Computed values

According to r²SCAN+rVV10, HCl-adsorbed bixbyite Y2O3(111) (1.5 HCl/nm², initially bare) (A = 1.94 nm² per surface cell) has a mean Bader charge before modification of surface Y bonded to 1 Cl of the added atoms of 2.18 e, a mean net atomic charge (Bader) after modification, surface Y with 1 added Cl neighbours of 2.22 e, a mean d(Y–O) of intact back bonds, pre-modification, surface Y receiving 1 added Cl of 2.231 Å and a ⟨d(Y–O)⟩ of the intact back bonds after modification for surface Y bonded to 1 of the added Cl atoms of 2.266 Å.